DFT results

| Compound | Case | Functional | Remark | ¹⁷O C_Q [MHz] |
|---|---|---|---|---|
| amorphous InGaZnO4 of low density (5.24 g/cm³) | O atom (bonded to 2 In and 1 Zn; 2.34 Å from the defect) at an O vacancy holding one H (charge -1; as H on metal; the missing O was bonded to 2 In and 1 Zn; nearest metals In at 1.6 Å, In at 1.8 Å, Zn at 2.2 Å, Zn at 2.6 Å and In at 3.4 Å) | HSE06 on r²SCAN geometries | such values missed their lab check; a learned potential made the glass; metals trap two of the electrons, and in HSE06 such forms are almost never as stable as charge +1 | 6.17 |